First-principles data

MgHf2Pd9 (space group P4/mmm) | HISS | N(E) within ~0.4 eV of E_F 0.223 states/eV per atom
NiCu2AsS4 (space group I-42m), Mg_Ni center, 1 out of 4 | PBEsol | unit-cell parameter a 5.278 angstrom | unit-cell parameter c 10.29 angstrom | average distance from the dopant site to its 4 nearest neighbors 2.442 angstrom | relative change in mean atomic volume 2.840 %
Ra2GeO4(001) (space group I4/mmm), 13.3 Å thick layer | HISS (remark: doubtful: it includes the strain energy of another functional's geometry) | surface energy per unit area 0.2 J/m^2
CoSrNa2O4(100) (space group I-4), 11.4 Å thick layer | r2SCAN+rVV10 | conduction band minimum below the vacuum level 4.8 eV
ThLi2Rb2O4 (space group C2/m), N_O center (4-fold site), 1 out of 16 | SOGGA | total spin magnetic moment of the cell 1.002 μ_B | largest local spin magnetic moment μ_spin 0.497 μ_B
CuAlGe (space group F-43m), (110) surface, 6.1 Å film | LDA (remark: doubtful: it includes the strain energy of another functional's geometry) | surface energy per unit area 1.2 J/m^2
Au4Al (space group I4/m), (110) surface, 10.2 Å film | r²SCAN | calculated energy band gap 0.0 eV [lab value: bulk Au4Al (cubic): band gap 0 eV (metallic, no gap)]
WNb(111) (space group Fd-3m), 18.5 Å thick layer | r²SCAN | nearest-neighbor distance averaged over all atoms 2.720 angstrom | film thickness measured between the outermost atomic centers 17.30 angstrom | shortest interatomic distance d_min 2.611 angstrom